When an In atom (bonded to 5 O; 3.06 Å from the defect) at interstitial H (charge +1; as a hydroxyl; nearest metals Ga at 2.3 Å, Ga at 2.6 Å, In at 2.8 Å, In at 3.1 Å and In at 3.1 Å) in non-crystalline InGaZnO₄ formed by cooling at 3 kelvin per picosecond is calculated with r2SCAN (remark: such values missed their lab check, which had only other elements; a learned potential made the glass; the sign means little, as η is near 1), the ¹¹⁵In nuclear quadrupole coupling constant (C_Q) is 196 MHz and the EFG asymmetry parameter η is 0.94. When the reaction O-H* + Ir(acac)3 → O-Ir(acac)2* + Hacac (Ir(acac)3 = tris(acetylacetonato)iridium) at a full inhibitor layer of (dimethylamino)trimethylsilane (bound by SiMe3(NMe2) + H* → SiC3H9* + C2H7N; 2.8 per nm²), less one molecule per cell, on non-crystalline SiO₂ with 4.1 surface OH groups per square nanometer (1.45 nm² cell, gas at 10 Pa) is calculated with transition-state theory on r²SCAN+rVV10 (remark: not checked against measurements; from a constrained structure, not a true saddle; one patch of a glass that a learned potential made; the slab has a lower form; the top may be a constrained point on the way into the layer; with estimated vibrations), the log10 of the net turnover frequency in s⁻¹ at 150 °C, neglecting competing reactions is -19.6, the log10 of the net turnover frequency in s⁻¹ at 250 °C, neglecting competing reactions is -16.8 and the log10 of the net turnover frequency in s⁻¹ at 350 °C, neglecting competing reactions is -14.8.